{"formula": "an As dangling bond (backed by one As, one Ga and one In) with O in place of the As near the interface of Al2O3 on As-terminated In0.5Ga0.5As(001)", "case": "0.9 Å into the In0.5Ga0.5As from interface 1, the upper As-terminated (001) face of In0.5Ga0.5As against Al2O3", "xc": "HISS", "remark": "one site in one model; includes a wider rearrangement of the stack; not checked against measurements", "passivation reaction energy (negative if exothermic) exchanging atoms with O2 molecules and grey As (Fermi level at mid-gap of In0.5Ga0.5As) [eV]": -1.49}